Computed values

When Hg substituting for Sb in SnSb2Te4 [R-3m] (1 in 8) is calculated with rMS-RPBEl (remark: doubtful: it includes the strain energy of another functional's geometry), the substitution energy E_sub is 0.28 eV.

When the point defect Sr_Ba in orthorhombic Cd2Ba [Imma, #74] (1 out of 8) is calculated with DFT (r2SCAN), the substitution energy E_sub is 0.04 eV.